Computed values

Compound & Symmetry & System & Functional & Remark & Result \\
\hline
Zn$_6$S$_3$Se$_2$Te & P3m1 & +1.5% (0001) biaxial strain, out-of-plane dimension fixed & PBEsol & - & energy difference ΔE with respect to the unstrained lattice 4.594 meV per atom; mean in-plane stress (negative in compression) 2.195 GPa \\
ordered ZnS$_{0.25}$Se$_{0.5}$Te$_{0.25}$ & Pmm2 & strained +1.2% in shear between [100] and [010] & MS0 & - & energy difference ΔE with respect to the unstrained lattice 0.407 meV per atom; σ$_{shear}$ 0.453 GPa \\
InGa3PAs3 & R3m & +3% uniaxial strain along [1-100] & GAM & - & energy difference ΔE with respect to the unstrained lattice 5.923 meV per atom; stress along the uniaxial loading direction (positive for tension) 2.599 GPa \\
rutile molybdenum dioxide & P4$_2$/mnm & strained +3.6% in shear between [110] and [001] & SevenNet-l3i5 (machine-learned potential) & - & energy difference ΔE with respect to the unstrained lattice 1.464 meV per atom; σ$_{shear}$ 1.366 GPa \\
2H-gallium phosphide & - & +3.6% isotropic strain within the (10-10) plane & GFN1-xTB (tight binding) & - & energy difference ΔE with respect to the unstrained lattice 24.34 meV per atom; mean in-plane stress (negative in compression) 4.549 GPa \\
AlB$_4$N$_5$ & I-4m2 & uniaxial strain ∥ [110]: +1% & PET-MAD-S 1.6 (machine-learned potential) & - & energy difference ΔE with respect to the unstrained lattice 1.109 meV per atom; stress along the uniaxial loading direction (positive for tension) 5.240 GPa \\
ZnCd$_2$C$_3$N$_6$ & C2/m & +1% isotropic strain within the (010) plane & PBEsol & - & energy difference ΔE with respect to the unstrained lattice 1.654 meV per atom; mean in-plane stress (negative in compression) 2.176 GPa \\
Cd$_2$Zr$_3$O$_8$ & C2/m & uniaxial strain ∥ [001]: -2.4% & PBEsol & - & energy difference ΔE with respect to the unstrained lattice 4.390 meV per atom; stress along the uniaxial loading direction (positive for tension) -3.897 GPa \\
ordered ZnS$_{0.5}$Te$_{0.5}$ & P3m1 & +2.4% isotropic strain within the (11-20) plane & PET-OMat-S (machine-learned potential) & - & energy difference ΔE with respect to the unstrained lattice 8.438 meV per atom; mean in-plane stress (negative in compression) 2.259 GPa \\
cesium lead bromide (CsPbBr$_3$) & I4/mcm & +0.8% isotropic strain within the (110) plane & PBEsol & - & energy difference ΔE with respect to the unstrained lattice 0.770 meV per atom; mean in-plane stress (negative in compression) 0.388 GPa \\
aluminum nitride (AlN) & F-43m & uniaxial strain ∥ [110]: -3% & LDA & - & energy difference ΔE with respect to the unstrained lattice 10.16 meV per atom; stress along the uniaxial loading direction (positive for tension) -10.58 GPa \\
zinc-blende CdSe & F-43m & -1.5% uniaxial strain along [110] & bond-order (force field) & - & energy difference ΔE with respect to the unstrained lattice 1.293 meV per atom; stress along the uniaxial loading direction (positive for tension) -0.954 GPa \\
sulfur trioxide (SO$_3$) & P2$_1$/c & +2.25% isotropic strain within the (001) plane & r²SCAN+D3(BJ) & - & energy difference ΔE with respect to the unstrained lattice 1.885 meV per atom; mean in-plane stress (negative in compression) 0.964 GPa \\
ordered Sc$_{0.5}$Al$_{0.5}$N & R-3m & strained +4.5% in shear between [1-100] and [11-20] & PBEsol & - & energy difference ΔE with respect to the unstrained lattice 10.88 meV per atom; σ$_{shear}$ 7.958 GPa \\
WRh & Pmma & -1.2% isotropic strain within the (010) plane & HSE06 & doubtful & energy difference ΔE with respect to the unstrained lattice 8.822 meV per atom \\
WMo$_2$S$_4$Te$_2$ & Cm & uniaxial strain ∥ [010]: +2% & PET-OMat-S+D3(BJ) (machine-learned potential) & - & energy difference ΔE with respect to the unstrained lattice 4.061 meV per atom; stress along the uniaxial loading direction (positive for tension) 3.163 GPa \\